In2Al6As6BiSb (Cm) | PBEsol | InAl3As3Sb–InAl3As3Bi mixing energy (P3m1 endmembers as reference): 0.317 meV/atom